First-principles data

| crystal | symmetry | case | functional | substitution energy [eV] |
|---|---|---|---|---|
| Zn$_{3}$Mo$_{2}$O$_{9}$ | P2$_{1}$/m, monoclinic | lead-on-molybdenum substitution (PbMo) (site 2 of 2), substitution level 1/4 | DFT (r2SCAN) | 9.42 |
| chalcopyrite ZnSnP$_{2}$ | - | palladium-on-zinc substitution (PdZn), substitution level 1/8 | PET-MAD-S 1.6 (machine-learned potential) | 1.03 |